Computed values

We ran GGA-PBE on a two-dimensional structure of VReSe3S and found that its E_mix (reference: VReS4 and VReSe4 sheets of the same type) is 1.775 meV atom⁻¹.